DFT results

L12 Mn3Sb in Pm-3m, no. 221; DFT-r2SCAN; plasma frequency 3.71 eV; rms Fermi velocity 3.44 ×10⁵ m/s; resistivity times mean free path 13.8 ×10⁻¹⁶ Ω m²; spin polarisation of current -2 %
trigonal BIn4N3Ti8 in P-3m1, no. 164; DFT-r2SCAN; plasma frequency 2.73 eV; rms Fermi velocity 2.68 ×10⁵ m/s; resistivity times mean free path 20.2 ×10⁻¹⁶ Ω m²; lowest plasma frequency 2.09 eV; highest plasma frequency 3.00 eV; resistivity times mean free path along best axis 16.0 ×10⁻¹⁶ Ω m²
tetragonal Hf3Te in I-4, no. 82; DFT-r2SCAN; plasma frequency 1.47 eV; rms Fermi velocity 1.80 ×10⁵ m/s; resistivity times mean free path 44.4 ×10⁻¹⁶ Ω m²; lowest plasma frequency 1.17 eV; highest plasma frequency 1.60 eV; resistivity times mean free path along best axis 38.0 ×10⁻¹⁶ Ω m²
hexagonal Al3Sn2Y3Zn in P-62m, no. 189; DFT-r2SCAN; plasma frequency 3.16 eV; rms Fermi velocity 4.57 ×10⁵ m/s; resistivity times mean free path 24.4 ×10⁻¹⁶ Ω m²; lowest plasma frequency 2.97 eV; highest plasma frequency 3.24 eV; resistivity times mean free path along best axis 23.9 ×10⁻¹⁶ Ω m²
orthorhombic Ge5Nd2Ru3 in Ibam, no. 72; DFT-r2SCAN; plasma frequency 1.41 eV; rms Fermi velocity 3.31 ×10⁵ m/s; resistivity times mean free path 88.7 ×10⁻¹⁶ Ω m²; lowest plasma frequency 0.91 eV; highest plasma frequency 1.85 eV; resistivity times mean free path along best axis 58.5 ×10⁻¹⁶ Ω m²
orthorhombic Co2Te2Y5 in Cmcm, no. 63; r2SCAN+rVV10; plasma frequency 2.01 eV; rms Fermi velocity 2.44 ×10⁵ m/s; resistivity times mean free path 31.8 ×10⁻¹⁶ Ω m²; lowest plasma frequency 1.45 eV; highest plasma frequency 2.60 eV; resistivity times mean free path along best axis 19.7 ×10⁻¹⁶ Ω m²
monoclinic As3Bi3La8 in C2, no. 5; r2SCAN+rVV10; plasma frequency 1.52 eV; rms Fermi velocity 1.87 ×10⁵ m/s; resistivity times mean free path 43.1 ×10⁻¹⁶ Ω m²; lowest plasma frequency 1.33 eV; highest plasma frequency 1.81 eV; resistivity times mean free path along best axis 31.5 ×10⁻¹⁶ Ω m²
orthorhombic B2Hf2In in Cmmm, no. 65; DFT-r2SCAN; plasma frequency 4.38 eV; rms Fermi velocity 6.10 ×10⁵ m/s; resistivity times mean free path 16.9 ×10⁻¹⁶ Ω m²; lowest plasma frequency 4.13 eV; highest plasma frequency 4.79 eV; resistivity times mean free path along best axis 14.0 ×10⁻¹⁶ Ω m²